Computed values

formula & space group & functional & result & measured \\
\hline
MgZn2As2 & P-3m1 & r2SCAN shifted to the HSE06 gap & calculated E$_{onset}$ − E$_g$ 1.14 eV; direct optical absorption onset E$_{onset}$ at 10 μm⁻¹ 2.33 eV; absorption coefficient at 589 nm from direct transitions 2.6 per μm; limiting efficiency of a 0.5-micrometre-thick solar cell based on the direct absorption spectrum 6.8 % & - \\
cubic ferric oxide (Fe$_2$O$_3$) & Ia$\bar{3}$ & r2SCAN+U & bulk modulus B$_0$ 202 GPa & Fe2O3 (hematite, R-3c): bulk modulus 207 GPa \\
trigonal K$_3$PaNp$_2$O$_9$ & P$\bar{3}$m1 & r2SCAN & in-plane electron effective mass m*$_{ab}$ 12 m_0; m$_e$* along c 45 m_0 & - \\
tetragonal HfZrV$_2$As$_2$ & I4mm & r2SCAN & formation energy -0.9 eV/atom & - \\
monoclinic Rb$_2$(OH)Br & P2$_1$/m & r2SCAN+rVV10 & pressure coefficient of the band gap dE_g/dP 141 meV/GPa; calculated dE_g/d ln V -2.55 eV; calculated derivative of the smallest direct gap with respect to ln V -2.57 eV; bulk modulus (K) 18.1 GPa & - \\
Nb4GaC2As & P-6m2 & r2SCAN & Nb 4d PDOS at E$_F$ (states/eV/Nb atom) 0.52; Ga 4s PDOS at E$_F$ (states/eV/Ga atom) 0.020; Ga 4p PDOS at E$_F$ (states/eV/Ga atom) 0.18; C 2p PDOS at E$_F$ (states/eV/C atom) 0.075; As 4s PDOS at E$_F$ (states/eV/As atom) 0.028; As 4p PDOS at E$_F$ (states/eV/As atom) 0.11 & - \\
trigonal Ac$_3$ScRh$_2$O$_9$ & P$\bar{3}$m1 & r2SCAN & electron effective mass for density of states calculations 5.0 m_0; effective density of states at the conduction band edge at 300 K 2.8e+20 cm^-3; gap to the next-higher conduction band 0.00 eV; hole mass 3.3 m_0; valence-band density-of-states effective mass 11 m_0; hole effective density of states (Nv) at 300 K 9.3e+20 cm^-3 & - \\
monoclinic Ba$_8$InGa$_2$ & C2/m & r2SCAN & ρ × λ (worst axis) 115 ×10⁻¹⁶ Ω m²; spin polarization of the current 94 % & - \\
tetragonal La$_4$Ni$_3$In$_{16}$ & P4/mmm & r2SCAN & formation energy -0.5 eV/atom & - \\
cubic V$_6$GaP & Pm$\bar{3}$ & r2SCAN & average QTAIM charge of V 0.47 e; average QTAIM charge of Ga -1.18 e; average QTAIM charge of P -1.65 e & - \\
hexagonal WRuB$_4$ & P$\bar{6}$m2 & r2SCAN & V$_{zz}$(W) -26.1 ×10²¹ V/m²; EFG asymmetry parameter η at the W site 0.00; V$_{zz}$(Ru) -10.2 ×10²¹ V/m²; EFG asymmetry parameter η at the Ru site 0.00; Ru quadrupolar coupling constant C$_Q$ (absolute value) 113 MHz; max. NQR freq. (Ru) 33.9 MHz & - \\
MnGa2WO8 & Cmmm & r2SCAN+U & hole mass along the a-axis 1.5 m_0; m*$_h$,b 2.3 m_0; hole mass parallel to the c-axis 2.8 m_0 & - \\